First-principles data

Formula & Space group & Case & Functional & Remark & Surface energy [J/m2] & measured \\
\hline
Si$_{2}$CGe & #31 & (100)-oriented surface, 6.7 Å thick layer & DFT-PBE & - & 0.64 & - \\
orthorhombic tungsten diphosphide & - & (010)-oriented surface, 5.5 Å thick layer & SevenNet-l3i5 (machine-learned potential) & - & 0.61 & - \\
Sn (elemental tin) & #74 & (100)-oriented surface, 8.6 Å thick layer & DFT-PBEsol & doubtful: it includes the strain energy of another functional's geometry & 0.55 & Sn (I41/amd): mean surface energy 0.685 J/m² (at the melting point) \\
wurtzite aluminium nitride & - & (10-10)-oriented surface, 13.5 Å thick layer & DFT-PBEsol & - & 2.32 & - \\